formula  space group  system  theory  remark  result
Cs3Cu3Sb2O8  R-3m  -  DFT-r2SCAN  -  formation enthalpy -1.26 eV/atom
LaTmO2Te  I4mm  -  DFT-HSE06  4f levels left out  calculated E$_{g}$ 2.15 eV
BaLaMgWO5N  P1  -  DFT-r2SCAN  -  calculated E$_{g}$ 3.07 eV
KCuSc2Se4  Cmcm  -  r2SCAN+rVV10  -  formation enthalpy -1.59 eV/atom
BaSiC$_{3}$  P6$_{3}$/mmc  -  DFT-r2SCAN  -  compression modulus 105 GPa
YTeCl  Pnma  -  DFT-r2SCAN  -  calculated density 4.53 g/cm³; energy above the lowest-energy combination of other phases 71 meV/atom; cohesive energy of the solid 4.60 eV/atom
barium molybdenum oxide Ba$_{5}$Mo$_{4}$O$_{15}$  P-3m1  -  DFT-r2SCAN  -  calculated density 6.57 g/cm³; energy above the lowest-energy combination of other phases 8 meV/atom; cohesive energy of the solid 5.86 eV/atom; total DOS at the Fermi energy 0.11 per eV per atom
yttrium hafnium zirconium nitride YHf$_{2}$ZrN$_{4}$  P2$_{1}$/m  (001) surface  DFT-r2SCAN  -  vacuum work function 1.70 eV
MnSiN$_{2}$  Pna2$_{1}$  -  DFT-r2SCAN  -  formation enthalpy -1.04 eV/atom
scandium tantalum carbide Sc$_{4}$Ta$_{2}$C$_{5}$  P1  -  DFT-r2SCAN  -  formation enthalpy -0.77 eV/atom
vanadium nickel boride VNiB$_{3}$  I4$_{1}$/amd  (116) surface, ISPIN = 1  DFT-r2SCAN  -  vacuum work function 4.85 eV
praseodymium protactinium oxide PrPa$_{2}$O$_{6}$  P-3m1  (01-13) surface  DFT-r2SCAN  -  γ$_{surf}$ 1.14 J/m^2
CuIn$_{31}$P$_{31}$I  R3m  -  DFT-PBEsol  -  calculated E$_{g}$ 0.36 eV
LuAlTeS$_{2}$  R-3m  -  HSE06+D3  -  calculated direct gap E$_{g}$^dir 3.11 eV; calculated density 5.12 g/cm³
nickel aluminum germanide Ni$_{4}$Al$_{3}$Ge  Im-3m  $\mathrm{H_{i}}$ defect  DFT (LDA)  -  H binding energy (one added atom) -0.62 eV; V(host + one H atom) − V(host) 3.8 Å³; M$_{tot}$(host cell + one H atom) − M$_{tot}$(host cell) 0.00 μB
SnMoO2  C2/m  (001) surface  RPBE  -  RPBE ΔE$_{ads}$(*O) 0.44 eV; DFT-RPBE CO adsorption energy -0.01 eV; RPBE-calculated ΔE$_{ads}$(O) − ΔE$_{ads}$(CO) 0.46 eV
calcium lead cadmium fluoride CaPbCdF$_{6}$  P3m1  -  r2SCAN+rVV10  -  G-modulus 30 GPa; E-modulus 82 GPa
copper vanadium oxide CuVO$_{3}$  Pnma  -  DFT-r2SCAN  -  magnetic moment 0.00 Bohr magnetons per atom
Ta6NbPdSe  P4/nmm  -  rev-vdW-DF2  -  calculated density 14.07 g/cm³; energy above the lowest-energy combination of other phases 28 meV/atom; total DOS at the Fermi energy 0.78 per eV per atom
CsBI$_{4}$  F-43m  -  r2SCAN+rVV10  -  formation enthalpy -0.59 eV/atom
Sr$_{3}$PI$_{3}$  I4$_{1}$32  -  DFT-HSE06  -  atomic volume 39.4 A^3/atom
lead actinium oxide Pb$_{2}$Ac$_{2}$O$_{7}$  Fd-3m  (111) surface  r2SCAN+rVV10  may be polar  γ$_{surf}$ 1.23 J/m^2
ordered LiCuHg$_{0.5}$Zn$_{0.5}$Sn$_{0.5}$Si$_{0.5}$S$_{4}$  P2  (011) surface  DFT-r2SCAN  -  γ$_{surf}$ 0.49 J/m^2
intermetallic K$_{4}$IrAgSn$_{9}$  Fmm2  -  r2SCAN+rVV10  -  weighted surface energy of the Wulff shape 0.20 J/m^2; proportion of the equilibrium particle surface occupied by the dominant facet type 37 %; flatness of the Wulff polyhedron 1.02; energy of formation for a particle 5 nanometres in size -0.150 eV/atom
tungsten cobalt germanide WCo$_{6}$Ge  Fm-3m  (111) surface  DFT-r2SCAN  -  γ$_{surf}$ 1.95 J/m^2
Ba$_{3}$Pb$_{2}$(BO$_{3}$)$_{3}$Br  C222$_{1}$  (110) surface  r2SCAN+rVV10  from the mean of two faces 1.0 eV apart  CBM depth below vacuum (semi-local functional) 1.03 eV; semilocal ionisation potential IP = E$_{vac}$ − E$_{V}$ 4.63 eV
lead sulfide PbS  P2$_{1}$/c  -  r2SCAN+rVV10, with faces that a learned potential relaxed and DFT didn't  -  E$_{f}$ (5 nm NP, from slabs relaxed by MLIP, not DFT) -0.556 eV/atom
RbZr$_{4}$O$_{2}$N$_{3}$  R3m  -  DFT-r2SCAN  -  formation enthalpy -2.22 eV/atom
6H-perovskite Ba$_{3}$CdRu$_{2}$O$_{9}$  -  (0001) surface, on: cation  DFT-r2SCAN  -  adsorption energy of H$_{2}$O at a cation site -0.77 eV; adsorption energy of NH$_{3}$ at a cation site -0.66 eV; H$_{2}$O adsorption energy minus NH$_{3}$ adsorption energy on a metal/metalloid cation -0.12 eV
calcium thorium carbide CaThC$_{3}$  Cmcm  -  DFT-r2SCAN  -  magnetic moment 0.00 Bohr magnetons per atom
Zn$_{3}$Sb$_{4}$O$_{6}$F$_{6}$  I-43m  -  DFT-HSE06  -  calculated E$_{g}$ 4.61 eV
2H-CuScO2  P63/mmc  -  the study of doping limits (r2SCAN, against HSE06's band edges)  -  p-type pinning energy relative to the VBM -0.49 eV; CBM energy minus n-type Fermi-level pinning energy 1.74 eV